Simulation summary

| formula | space group | functional | total magnetic moment per atom [μ_B/atom] |
|---|---|---|---|
| Rh3Co13 | Cmm2 | DFT-r2SCAN | 1.62 |